Calculated properties

PBEsol gives Sn-doped polar orthorhombic Hf0.5Zr0.5O2 (Pca2₁) with Sn on 6.25% of cation sites (clamped to the polar phase's (111) plane at +2% biaxial strain, in its own lowest orientation, one quasi-random Hf15Zr15Sn2O64 cell) (remark: not checked against measurements) an energy relative to the polar orthorhombic Pca2_1 film of 0.0 meV per formula unit. PBEsol predicts that the band of the rock of NH2 bonded to Ga (4 modes per cell) at the reacting site before the step N-H* + HfCl4 → N-HfCl3* + HCl on GaN(10-10), with one NH2 on each top Ga and one H on each top N (1.0 nm² cell) has an intensity-weighted ⟨ν̃_harm⟩ of 840 cm⁻¹.